DFT results

[revPBE] LiCrAsBr (P3m1, no. 156): net magnetic moment = 0.75 μB/atom
[DFT (PBEsol)] ZrSi₃C₄ (P3m1, no. 156), in the TiSi₃C₄ lattice: calculated smallest direct gap = 1.137 eV
[DFT (PBE)] rhombohedral BaTiO₃: transverse speed of sound in a polycrystal = 2.679 km/s, elastic Debye temperature = 374.3 K; vs measured: BaTiO3 (P4mm): transverse speed of sound 3160 m/s (298 K, poled ceramic, constant D)
[DFT (PBEsol)] KLiBi2O6 (R3): mean electron effective mass = 0.97 m_e
[DFT (r2SCAN)] GaSb₂ (Pa3̄, no. 205) (remark: without LO-TO splitting): highest zone-center phonon frequency = 154 cm-1
[hybrid DFT (HSE06)] P₂Te₂Se, freestanding sheet: calculated smallest direct gap = 1.057 eV
[TPSS] γ-LiV₂O₅: calculated band gap = 0.45 eV
[PBE+D3(BJ)] Al2NP (R3m), +1.12% shear strain between [0001] and [1-100]: lowest optical phonon at the zone centre (negative if imaginary) = 148.5 cm⁻¹
[DFT (PBEsol)] Sr₂MgB₂Se₆ (C2/m, no. 12): hole mass (harmonic mean over directions) = 0.501 m_e
[HSEsol] PtSe₂, freestanding sheet, in the ZrSe₂ lattice: calculated smallest direct gap = 1.997 eV
[PW91] RuO2 (P42/mnm): density of states within about 0.2 eV of the Fermi level = 0.586 states/eV per atom
[DFT (PBEsol)] HfZrTiN₃ (P3m1, no. 156), +1% [0001] uniaxial strain: mean transverse strain = -0.304 %